Computed values

r2SCAN meta-GGA run on Co2CuGe2 [Pmma] finished: average volume per atom = 12.6 A^3/atom
r²SCANh run on ordered ZnSn0.5Ge0.5N2 [Pmn2_1] finished: average volume per atom = 12.2 A^3/atom
r2SCAN meta-GGA run on DyNi4As2 [P42/mnm] finished: average volume per atom = 13.8 A^3/atom
r²SCAN+U run on La2AlVO6 [P21/c] finished: average volume per atom = 11.6 A^3/atom
r²SCAN+U run on Sr7Mn4O13 [P2_1/c] finished: average volume per atom = 14.1 A^3/atom
r²SCAN+rVV10 run on ordered GaSb0.75P0.25 [P-43m] finished: average volume per atom = 26.1 A^3/atom
r2SCAN meta-GGA run on LiMgInO3 [Imm2] finished: average volume per atom = 10.2 A^3/atom
HSE06 hybrid DFT run on K2CuP [Cmcm] finished: average volume per atom = 26.6 A^3/atom